Calculated properties

crystal & system & theory & remark & result \\
\hline
OH- and H-covered (10$\bar{1}$0) face of GaN (one OH on each topmost gallium, one H on each topmost nitrogen) & etch step *Ga + *NH + HCl(g) + H2O(g) → *Ga-Cl + *NH-H + H2O(g) (HCl splitting its H-Cl bond over Ga and NH, with H2O as the proton's relay), cell area 0.99 nm² & r²SCAN+rVV10 & charges from the smooth valence density & net Bader charge on the Ga atom involved in the reaction at the transition state 1.72 e; net Bader charge on the N atom involved in the reaction at the transition state -1.59 e; net Bader charge on the Cl atom involved in the reaction at the transition state -0.73 e; net Bader charge on the O atom involved in the reaction at the transition state -1.32 e \\
adsorbate-free β-Ga$_2$O$_3$(010) & ligand transfer O* + COCl2 → O-COCl* + Cl*, which hands Cl to a top Ga atom (originally bonded to 3 O), 1.37 nm² supercell & r²SCAN+rVV10 & the surface is metastable, as it has a lower form & Bader charge of the reacting Ga at the TS 1.86 e; Bader charge of the reacting O at the TS -1.18 e; Bader charge of the reacting C at the TS 1.41 e; Bader charge of the reacting Cl at the TS -0.20 e \\
otherwise clean GaN(10-10), with one In atom in the nearest like top site that isn't bonded to the site & reaction H* + H* → H2(g) (recombinative desorption) at two bonded surface atoms (Ga-H and N-H), 1.32 nm² cell & r²SCAN+rVV10 & - & net Bader charge of the reacting Ga atom at the saddle point 1.63 e; net Bader charge of the reacting N atom at the saddle point -1.60 e \\